DFT results

r²SCAN predicts that ZrYPS₂ (Fddd) has a calculated direct gap Eg^dir of 0.62 eV.
r²SCAN gives Cu₂La₂KAs₃ (R-3m) a magnetic moment of 0.00 μB/atom.
r2SCAN+rVV10 predicts that 1T-TiTe2 (P-3m1) has a ρ_calc of 6.14 g/cc, an energy relative to competing phases of -34 meV per atom, an energy of cohesion of 4.14 eV atom⁻¹ and a density of states at the Fermi level of 0.42 per eV per atom. When TiTe2 (P-3m1) is measured, the density is 6.24 g/cm³ and the cohesive energy is 3.84 eV per atom (heats of formation).
r2SCAN+rVV10 gives stannite-type GaZn₂CuSe₄ a magnetic moment of 0.00 μB/atom.